Computed values

Crystal, Case, Method, Remark, Result
Co in place of Ni at the interface of NiSi2(001) on Si(001), 1.69×10¹⁴ per cm², HSE06, an idealized interface; the same calculation in r2SCAN failed its lab check, electron barrier 0.33 eV; hole barrier 0.82 eV
EuSi2/Ge(110) Schottky junction, -, r2SCAN with HSE06 band edges, -, electron barrier 0.66 eV; hole barrier -0.01 eV
TbTe(100) [Fm-3m]/PbTiO3(210) [P4mm] contact, -, r2SCAN+rVV10 with HSE06 band edges, this method failed a lab check: a barrier's change between two metals on one substrate; 4f levels left out, electron barrier 0.14 eV; hole barrier 2.71 eV
"HfSi/Si(111) Schottky junction, with Ca segregated at the interface", -, r2SCAN with HSE06 band edges, this method failed its lab check, electron barrier 0.44 eV; hole barrier 0.68 eV
Os(10-10) [P63/mmc]/La2O3(01-11) [P-3m1] contact, -, r2SCAN+rVV10 with HSE06 band edges, this method failed a lab check: a barrier's change between two metals on one substrate, electron barrier 2.32 eV; hole barrier 2.95 eV
Fd-3m Fe3O4(100) on R-3m NaYS2(10-14), -, r2SCAN+rVV10 with HSE06 band edges, this method failed a lab check: a barrier's change between two metals on one substrate, electron barrier 1.11 eV; hole barrier 2.07 eV
"Rh2Si/Si(001) Schottky junction, with Pt segregated at the interface", -, r2SCAN with HSE06 band edges, this method failed its lab check, electron barrier 0.70 eV; hole barrier 0.42 eV
amorphous Al2Zr2O7 on monolayer WSe2, -, r2SCAN with hybrid band edges, a learned potential made the glass; this method failed its lab check, electron barrier 1.216 eV; hole barrier 3.355 eV
TiB2(10-11) [P6/mmm]/GaSb(110) [F-43m] contact, -, r2SCAN+rVV10 with HSE06 band edges, this method failed a lab check: a barrier's change between two metals on one substrate, electron barrier 0.34 eV; hole barrier 0.28 eV
Ca5Au3/Si(111) Schottky junction, -, r2SCAN with HSE06 band edges, this method failed its lab check, electron barrier 0.49 eV; hole barrier 0.63 eV
Al(110) [Fm-3m]/AlP(110) [F-43m] contact, -, r2SCAN+rVV10 with HSE06 band edges, this method failed a lab check: a barrier's change between two metals on one substrate, electron barrier 0.72 eV; hole barrier 1.55 eV
Al(111)/Hf-terminated orthorhombic perovskite-structured SrHfO3(101) interface, -, r2SCAN+rVV10 with HSE06 band edges, -, electron barrier 1.84 eV
CoSi2/O-terminated diamond(001) Schottky junction, -, r2SCAN with HSE06 band edges, this method failed its lab check, electron barrier 3.18 eV; hole barrier 2.11 eV
HfTe3(10-1) [P21/m]/ZnF2(100) [P42/mnm] contact, -, r2SCAN+rVV10 with HSE06 band edges, this method failed a lab check: a barrier's change between two metals on one substrate, electron barrier 0.86 eV; hole barrier 5.30 eV
Cl as an interstitial at the interface of NiSi(001) on Si(001), 1.12×10¹⁴ per cm², r2SCAN, another sort of site lies lower; an idealized interface; this method failed its lab check, electron barrier 0.54 eV; hole barrier 0.24 eV
Ti8Se3(001) [C2/m]/SiGe(110) [F-43m] contact, -, r2SCAN+rVV10 with HSE06 band edges, this method failed a lab check: a barrier's change between two metals on one substrate, electron barrier 0.76 eV; hole barrier 0.25 eV
NiSb on InGaAs2(001), -, r2SCAN with HSE06 band edges, this method failed a lab check: a barrier's change between two contacts on one III–V crystal; this method failed a lab check: a barrier's change between two nitrides or other such compounds on Si or Ge, electron barrier -0.03 eV; hole barrier 0.55 eV
Fe2CuGe2/AlAs(110) Schottky junction, -, r2SCAN with HSE06 band edges, this method failed its lab check, electron barrier 0.66 eV; hole barrier 1.33 eV
Sr5Si3/SiGe(001) Schottky junction, -, r2SCAN with HSE06 band edges, -, electron barrier 0.13 eV; hole barrier 0.90 eV
RuAl(110)/zircon-structured HfSiO4(100) interface, -, r2SCAN+rVV10 with HSE06 band edges, -, electron barrier 2.59 eV
Fm-3m ThP(100) on P63/mmc InGaO3(11-20), -, r2SCAN+rVV10 with HSE06 band edges, this method failed a lab check: a barrier's change between two metals on one substrate, electron barrier -0.42 eV; hole barrier 3.71 eV
Ni(111)/SnO2-terminated cubic perovskite-structured BaSnO3(001) interface, -, r2SCAN+rVV10 with HSE06 band edges, -, electron barrier 0.01 eV
Nb3Ge(100) [Pm-3n]/ZnP2(001) [P43212] contact, -, r2SCAN+rVV10 with HSE06 band edges, this method failed a lab check: a barrier's change between two metals on one substrate, electron barrier 0.51 eV; hole barrier 1.62 eV
TiN(100) contact to SnS monolayer, -, r2SCAN+rVV10 with HSE06 band edges, "this method failed a lab check: a barrier's change between two contacts, against spectra", electron barrier 0.248 eV; hole barrier 1.89 eV